Simulation summary

the Σ3 (22-1)/(001)[1-10] asymmetric tilt grain boundary in diamond-cubic Ge by DFT (r2SCAN) (remark: not checked against measurements) → ideal fracture energy referenced to plain, relaxed crystal surfaces 2.34 J m⁻², ideal work of cleavage of the bulk crystal on the GB planes 2.89 J m⁻²
a single Mo adatom on two layers of pseudomorphic Ru on Rh(111) by DFT (PBEsol) (remark: the same calculation in r2SCAN+rVV10 missed its lab check on metal adatoms; the added element's arrangement is assumed) → E<sub>b</sub> of the adatom relative to the free atom (negative = bound) -5.899 eV
clean Cu(111), reaction Hf(NEtMe)4 → C12H31HfN4* + H* (by C-H scission; Hf(NEtMe)4 = tetrakis(ethylmethylamido)hafnium) at a full inhibitor layer of 3-hexyne (bound by hexyne → C6H9* + ½ H2; 2.7 per nm²), 1.48 nm² cell by rev-vdW-DF2//r2SCAN+rVV10 (remark: not checked against measurements; an unconfirmed saddle; the inhibitors move aside, over an unknown barrier) → E<sub>TS</sub> − E(separated reactants) 0.95 eV, E<sub>TS</sub> − E<sub>IS</sub>, with the adsorbed state as initial state (IS) 1.61 eV, inhibitor-induced shift in transition-state energy (inhibited minus uninhibited surface, each at its best site) 1.70 eV
activated complex in the gas-phase addition reaction between MoOCl<sub>4</sub> and BH<sub>3</sub> that gives MoH(BH<sub>2</sub>O)Cl<sub>4</sub>, singlet path, step 1 of 2 by ωB97X-D3(BJ) → B-H internuclear distance for the bond broken in going from reactants to products 1.21 Å, Mayer bond order (MBO) of the B–H bond cleaved during the reaction 0.89, r_Mo–H (bond formed during the reaction) 2.76 Å, molybdenum-hydrogen bond order from Mayer analysis for the bond that the reaction forms 0.09, r_B–O (bond formed during the reaction) 1.88 Å, boron-oxygen bond order from Mayer analysis for the bond that the reaction forms 0.32
(Mg, Hf)-codoped w-AlN with Mg on 4.17% and Hf on 4.17% of cation sites, stress-free, one quasi-random Al44Mg2Hf2N48 cell, single domain by DFT (PBEsol) (remark: not checked against measurements) → e<sub>33</sub> 1.78 C m⁻², e<sub>31</sub> -0.66 C m⁻², e<sub>15</sub> -0.34 C m⁻², thin-film piezoelectric stress constant e31,f (clamped) -1.30 C m⁻²
gas-phase reaction AlCl2(StBu) → AlCl2(SH) + Me2C=CH2 by transition-state theory on ωB97M(2)//PBE0-D3(BJ) (remark: not checked against measurements) → base-10 logarithm of the high-pressure limiting rate constant (in s⁻¹) at 200 °C -8.7, base-10 logarithm of the high-pressure limiting rate constant (in s⁻¹) at 300 °C -4.7, base-10 logarithm of the high-pressure limiting rate constant (in s⁻¹) at 400 °C -1.8
loss of one H atom from adsorbed CH<sub>3</sub>NH to the Ru(0001) surface, leaving CH<sub>2</sub>NH* and H* by harmonic transition-state theory on r2SCAN+rVV10//rev-vdW-DF2 (remark: the same calculation in rev-vdW-DF2 missed its lab check on barriers) → base-10 logarithm of the forward reaction rate constant in s⁻¹ at 200 °C 8.6, base-10 logarithm of the forward reaction rate constant in s⁻¹ at 300 °C 9.3, base-10 logarithm of the forward reaction rate constant in s⁻¹ at 400 °C 9.8, log10(k<sub>rev</sub>/s⁻¹) at 300 °C, per site at unit coverages 6.3
wurtzite GaN with In on 8.33% of the cation sites, (0001) film at +3% biaxial strain, one quasi-random Ga44In4N48 cell by DFT (r2SCAN) (remark: not checked against measurements) → open-circuit longitudinal sound velocity along the c axis 7.48 km s⁻¹
reaction TaCp(CO)3* → TaCp(CO)2* + CO* on Si-terminated TaSi2(10-12) by r2SCAN+rVV10//rev-vdW-DF2 (remark: the same calculation in rev-vdW-DF2 missed its lab check; the surface itself rearranges; the barrier may be far too high, as the path may not begin at the reactant's lowest pose; an earlier saddle may be higher) → E<sub>a</sub> from the adsorbed reactant 0.90 eV
gaseous ZnEt(iPr), name: ethyl(isopropyl)zinc by ωB97M-V//ωB97X-D3(BJ) → C 2p contribution to the hole orbital after ionisation without geometry relaxation 76 %, H 1s contribution to the hole orbital after ionisation without geometry relaxation 14 %, C 2s contribution to the hole orbital after ionisation without geometry relaxation 5 %, weight of the vertical-ionisation hole orbital outside the span of the occupied free-atom shells 4 %, rms radius of the orbital vacated by ionization without geometry relaxation 2.3 Å
gas-phase dissociative electron attachment e⁻ + CF3CH2CHF2 → CHF2CH2⁻ (as loosely held pieces) + CF3, parent molecule: 1,1,1,3,3-pentafluoropropane by CCSD(T)//ωB97X-D3(BJ) (remark: not checked against measurements) → minimum energy thermochemically required for the reaction at 0 K 2.35 eV
monoclinic HfO<sub>2</sub>, Mg<sub>Hf</sub>–V<sub>O</sub> complex, charge +1, spin 1/2, on the O site with 3 Hf at a mean 2.08 Å, about C1 symmetry, nucleus: O with 3 Hf at 2.04 to 2.17 Å, 2.58 Å from the atom with the most spin by hybrid DFT (HSE06) (remark: this charge is never the stable one) → isotropic part of the ¹⁷O hyperfine tensor -16.8 MHz, anisotropic ¹⁷O hyperfine coupling constant b (A∥ = a + 2b) -12.6 MHz, Voronoi spin population of the atom 0.072 electrons, s-orbital spin population in the atom's PAW sphere 0.003 electrons, l = 1 component of the spin population in the atom's PAW sphere 0.065 electrons